Simulation summary

HSE06 gives BaCuAgVS4 (space group C2) (remark: doubtful) a calculated band gap of 0.84 eV.